DFT results

the reaction Ru(cymene)(tmm)* → Ru(cyclo[C(C(CH3)2)CHCHC(CH3)CHCH])(tmm)* + H* on Ru(0001) precovered with 1.9 tmm per nm² (1.59 nm² cell, cymene: p-cymene, tmm: trimethylenemethane) was studied in harmonic transition-state theory on RPBE//rev-vdW-DF2 (remark: the barrier may be too high, as the path starts above the reactants' lowest state; may be too fast, as any rise to the separated fragments isn't counted; the reactant is unbound in this method, so this means little), where its 200 °C forward rate constant, log10(k/s⁻¹) equals -19.0, its 300 °C forward rate constant, log10(k/s⁻¹) equals -13.6 and its 400 °C forward rate constant, log10(k/s⁻¹) equals -9.8.
Within harmonic transition-state theory on RPBE//rev-vdW-DF2, HCOOH(ads) → HCO(ads) + OH(ads) on F-covered Mo(321), initial F coverage 10.8 atoms nm⁻² (A = 1.11 nm²) (remark: the reactant is unbound in this method, so this means little) is found to have a 200 °C forward rate constant, log10(k/s⁻¹) of 1.6, a 300 °C forward rate constant, log10(k/s⁻¹) of 3.4 and a 400 °C forward rate constant, log10(k/s⁻¹) of 4.6.
Within harmonic transition-state theory on rev-vdW-DF2, the reaction NH2NH* → NH2N* + H* on Rh(100) (remark: this method missed its lab check on barriers) is found to have a 200 °C forward rate constant, log10(k/s⁻¹) of 5.0, a 300 °C forward rate constant, log10(k/s⁻¹) of 6.6, a 400 °C forward rate constant, log10(k/s⁻¹) of 7.8 and a common logarithm of the rate constant of the back reaction in s⁻¹ per site, at 300 °C and unit coverages of 3.4.